crystal, space group, system, method, remark, result
single Si vacancy at the mixed Si/Ti-terminated TiSi(001) surface (FeB type), -, "bulk-truncated surface, most stable termination", r2SCAN, not checked against measurements; may include the magnetism of the slab's underside; uses lower magnetic states in which it wasn't relaxed; this ideal face wouldn't be stable in equilibrium, "Vineyard prefactor for hopping across [010] 260 THz; magnitude of the imaginary frequency at the saddle point, across [010] 3.3 THz"
F_O defect in a-In-Ga-Zn-O with a cation ratio of In:Ga:Zn = 1:3:2, -, "charge +1, as a fluoride ion, with F bonded to Ga at 1.88 Å, Zn at 2.20 Å, Zn at 2.21 Å, Zn at 2.24 Å", r2SCAN, a learned potential made the glass, highest harmonic wavenumber of the defect with the host atoms frozen 445 cm-1; Bader partial charge on that fluorine -0.79 e
"one Ti atom on free-standing monolayer 1H-MoS2 with one S vacancy in the top face, under 6% biaxial tensile strain", -, "relaxed adsorption geometry, approach from above", r2SCAN+rVV10, -, Bader charge of Ti 1.30 e; local magnetic moment on the Ti atom from Hirshfeld partitioning 0.07 μ_B; total magnetic moment 2 μ_B; shortest Ti–S distance d_min 2.48 Å; shortest Ti–Mo distance d_min 2.57 Å
gaseous Co(CO)4, -, 10 Pa in 100 Pa of N2, ωB97M(2)//PBE0-D3(BJ), not checked against measurements; far from the other functionals, log10 of the thermodynamic equilibrium fraction of formula units found as monomers at T = 100 °C -9.5; log10 of the thermodynamic equilibrium fraction of formula units found as monomers at T = 200 °C -5.9; log10 of the thermodynamic equilibrium fraction of formula units found as monomers at T = 300 °C -3.5; log10 of the thermodynamic equilibrium fraction of formula units found as monomers at T = 400 °C -1.8
V3B2, "P4/mbm, tetragonal", "(101)-oriented single crystal, current in the (101) plane at 90° to [010], completely diffuse boundary scattering at the surfaces", r2SCAN + a Boltzmann size-effect model, not checked against measurements; its bulk resistivity comes from a calculation that missed its lab check, electrical resistivity as a 5 nm thin film at 295 K 27.5 μΩ cm; electrical resistivity as a 10 nm thin film at 295 K 19.3 μΩ cm; electrical resistivity as a 20 nm thin film at 295 K 14.9 μΩ cm
Sn_Ru defect 4.3 Å beneath the Al-terminated (100) surface of RuAl, -, -, BEEF-vdW on rescaled rev-vdW-DF2 geometries, the same calculation in rev-vdW-DF2 missed its lab check on pure metals, substitutional energy of Sn at the Ru site (reference states: crystalline α-Sn and Ru) 1.34 eV
CH4N2S binding to [Ga(H2O)6]³⁺ in water (giving [Ga(CH4N2S)(H2O)5]³⁺ + H2O), -, "ligand, in any protonation state: thiourea", PBE0-D3(BJ)/SMD//B3LYP-D4 with 12 explicit outer waters, the same calculation in ωB97M-V/SMD missed its lab check; the method's mean absolute error on like measurements is 2.2 log units; a structure keeps a stray imaginary mode, log10 of the stability constant at 25 °C -2.5
amorphous SiCN:H with a hydrogen content of 39 at.% (simulation cell Si36N22C28H54), -, one HCl molecule, transition-state theory on rev-vdW-DF2 on r2SCAN+rVV10 geometries, "not checked against measurements; the glass is a bond-switching model; may hold only below about 10^4 Pa; for the intact gas, which may also react with the glass; uncertain by an order of magnitude or more; a real film may be far more permeable; in some cells what the saddle joins is unconfirmed, or the top is approximate, as no saddle converged, or the gas reacts beyond the saddle, or one of the path's saddles is unconfirmed, so the barrier may be too low", "log₁₀[P/(mol m⁻¹ s⁻¹ Pa⁻¹)] for the dilute gas at 25 °C, 5-cell median -28.4"
Cl_O defect in melt-quenched amorphous InGaZnO4 (quench rate: 3 K/ps), -, "O site with Zn–O = 1.99 Å and In–O = 2.03, 2.05 Å before defect formation", r2SCAN, a learned potential made the glass; not checked against measurements; one site in one model; in a larger cell the conduction band may take its electrons; includes a lasting rearrangement of the glass, trap depth Ec − Et (-/+) -0.92 eV
"amorphous mixed oxide of indium, gallium and zinc in the atomic proportions 2:1:1", -, "O atom (bonded to 2 In, 1 Ga and 1 Zn; 3.48 Å from the defect) at an O vacancy (charge +2; the missing O was bonded to 1 In, 1 Ga and 2 Zn; nearest metals Zn at 1.9 Å, Ga at 2.0 Å, In at 2.0 Å, Zn at 2.7 Å and Zn at 3.7 Å)", r2SCAN, such values missed their lab check; a learned potential made the glass; includes a lasting rearrangement of the glass, electric quadrupole coupling constant C_Q of the O-17 nucleus -2.18 MHz; asymmetry parameter η of the electric field gradient tensor 0.76
gas-phase reaction Ni(MeCp)(allyl) → Ni(MeCp) + allyl, -, -, PBE0-D3(BJ), -, "shortest Ni-C bond to the ligand that leaves, measured in the reactant before dissociation 1.918 Å; longest Ni–C distance to the leaving group in the reactant 1.977 Å; total WMBO to the leaving ligand 1.34; net charge on the dissociating ligand in the undissociated reactant from Bader analysis -0.23 e; electronic dissociation energy with fragments kept at their geometries in the reactant 362 kJ/mol"
near-interface V_Ge in a SiO2/Si0.75Ge0.25(001) stack (Si0.75Ge0.25 strained to the Si lattice), -, "7.7 Å deep in Si0.75Ge0.25 from interface 1, site coordinated by 1 Ge and 3 Si", HSE06, one site in one model; shallow levels aren't counted, lowest-energy charge state with the Fermi level at the Si0.75Ge0.25 valence band edge 0.00 e; stable charge state for the Fermi level at the Si0.75Ge0.25 conduction band minimum -2 e
"Gd–Sc co-doped polar o-phase HfO2 (Pca2_1) with Gd on 3.12% and Sc on 3.12% of cation sites, compensated by vacancies on 1.56% of O sites", -, "cell relaxed to zero stress, single Hf30GdScO63 SQS, all units switched together via the tetragonal structure", HSE06 on r2SCAN+rVV10 geometries, 4f levels left out, calculated bandgap (at the transition state) 5.54 eV
LiNbO3, R3c, "LiNbO3-type structure, in shear on (11-20) along [1-100], other stresses relaxed", PBEsol, -, true shear stress τ at γ = 19.2% 8.87 GPa; true shear stress τ at γ = 21% 6.08 GPa
pseudomorphic Ag on clean Ti-terminated TiN(111), -, 3 ML, r2SCAN+rVV10, the slab's magnetism may be an artefact, "work function, φ 4.33 eV; shortest distance between the first layer and substrate Ti atoms 2.87 Å; QTAIM (Bader) charge per atom of the first layer -0.45 e; magnitude of the Hirshfeld spin moment per top-layer atom 0.00 μ_B; surface-layer d-band centre with respect to the Fermi level -4.28 eV"
zinc blende Ge0.5Si0.5, -, "In at the Ge position, ordered structure, -1 charge state, defect concentration 1×10²⁰ cm⁻³, electron-phonon scattering neglected", PBEsol (partly with r2SCAN force constants) + T-matrix and Boltzmann transport, "the same calculation in r2SCAN missed its lab check on dopants that give free carriers; the real, disordered material conducts heat much less well", mean defect-induced phonon scattering rate at 0.5 THz 0.0099 ns⁻¹; mean defect-induced phonon scattering rate at 1 THz 0.21 ns⁻¹; mean defect-induced phonon scattering rate at 1.5 THz 2.5 ns⁻¹; mean defect-induced phonon scattering rate at 2 THz 92 ns⁻¹; mean defect-induced phonon scattering rate at 3 THz 52 ns⁻¹; mean defect-induced phonon scattering rate at 4 THz 49 ns⁻¹